Simulation summary

At the DFT-PBE level, Ho2Ni14Sn3 in R-3m, No. 166 shows a ΔE_f of -0.21 eV per atom.

According to revPBE, BaPS3 in P21/c (remark: doubtful: it includes the strain energy of another functional's geometry) has a ΔE_f of -1.11 eV per atom.

At the DFT-PBE level, WS3 in P4/ncc shows a ΔE_f of -0.34 eV per atom.

At the SevenNet-l3i5+D3(BJ) (machine-learned potential) level, BaZrPb2O7 in Imma, No. 74 shows a ΔE_f of -1.89 eV per atom.

According to PET-OMAD-S+D3(BJ) (machine-learned potential), ordered In0.5Ga0.5S in P63mc, No. 186 has a ΔE_f of -0.63 eV per atom.

At the DFT-PBE level, InGe2SbTe5 in P3m1, No. 156 (remark: doubtful: it includes the strain energy of another functional's geometry) shows a ΔE_f of -0.14 eV per atom.

According to r²SCAN+rVV10, SrSnBr4 in P4/nmm, No. 129 (remark: doubtful: it includes the strain energy of another functional's geometry) has a ΔE_f of -1.69 eV per atom.

At the DFT-PBEsol level, In4N3Sb in P3m1, No. 156 (remark: doubtful: it includes the strain energy of another functional's geometry) shows a ΔE_f of 0.12 eV per atom.

At the rev-vdW-DF2 level, BaMgF4 (barium magnesium fluoride) in R-3m, No. 166 (remark: doubtful: it includes the strain energy of another functional's geometry) shows a ΔE_f of -3.63 eV per atom.

According to DFT-PBE, Sn2CdIn in Fm-3m, No. 225 has a ΔE_f of 0.09 eV per atom.

At the SCAN level, SnSi2 in I4/mmm, No. 139 (remark: doubtful: it includes the strain energy of another functional's geometry) shows a ΔE_f of 0.57 eV per atom.

According to PET-OMat-S (machine-learned potential), Mg2RuRhNi4C2 in I4/mmm, No. 139 has a ΔE_f of -0.18 eV per atom.

At the DFT-r2SCAN level, TiNb3O8 in Immm, No. 71 shows a ΔE_f of -2.95 eV per atom.

According to DFT (LDA), Pt3ZnO4 in Pm-3n, No. 223 (remark: doubtful: it includes the strain energy of another functional's geometry) has a ΔE_f of -0.75 eV per atom.

At the DFT-PBE level, ScNb2VB4 in P1, No. 1 (ordering with P1 symmetry, 50% of pairs unlike) shows a ΔE_f of -0.68 eV per atom.

According to DFT (LDA), a 2D sheet of Sn2SiTe4Se2 (remark: doubtful: it includes the strain energy of another functional's geometry) has a ΔE_f of -0.05 eV per atom.

At the DFT-PBE level, AuAgSn8 in C222 shows a ΔE_f of 0.01 eV per atom.

At the DFT-r2SCAN level, BaAl2PbO6 in I-42m (remark: doubtful: it includes the strain energy of another functional's geometry) shows a ΔE_f of -2.46 eV per atom.

In experiments on SnTe (Fm-3m), the formation enthalpy is -60.7 kJ/mol (298 K). According to SCAN, SnTe (tin(II) telluride) in R-3m, No. 166 (remark: doubtful: it includes the strain energy of another functional's geometry) has a ΔE_f of -0.19 eV per atom.

At the DFT-r2SCAN level, KAu5 in P6/mmm, No. 191 shows a ΔE_f of -0.25 eV per atom.

At the DFT-PBE level, TaSiC2 in P3m1 shows a ΔE_f of -0.05 eV per atom.

At the DFT-PBEsol level, La2ZnO4 in Cmce, No. 64 (remark: doubtful: it includes the strain energy of another functional's geometry) shows a ΔE_f of -2.83 eV per atom.

According to PW91, ScBiO3 in R3c, No. 161 has a ΔE_f of -2.42 eV per atom.

According to DFT-PBEsol, Hf2FePt3 in R-3m, No. 166 has a ΔE_f of -0.74 eV per atom.

At the PW91 level, Sn2GeSi5 in Cm shows a ΔE_f of 0.16 eV per atom.

At the WC level, a 2D sheet of SnSSe (remark: doubtful: it includes the strain energy of another functional's geometry) shows a ΔE_f of -0.40 eV per atom.

According to PET-MAD-S 1.6 (machine-learned potential), a 2D sheet of GeInSbTe4 has a ΔE_f of -0.19 eV per atom.

At the PET-OMat-S+D3(BJ) (machine-learned potential) level, CdPbSeTe in Pmm2 shows a ΔE_f of -0.30 eV per atom.

According to DFT (LDA), ordered In0.25Ga0.75Sb in R3m, No. 160 has a ΔE_f of -0.12 eV per atom.

According to DFT-PBE, Sr2Hg4CdSn in R-3m has a ΔE_f of -0.40 eV per atom.

At the SCAN level, ordered In0.5Ga0.25Al0.25As in R3m, No. 160 (remark: doubtful: it includes the strain energy of another functional's geometry) shows a ΔE_f of -0.38 eV per atom.

According to WC, LiRhZn2 in Fm-3m, No. 225 has a ΔE_f of -0.39 eV per atom.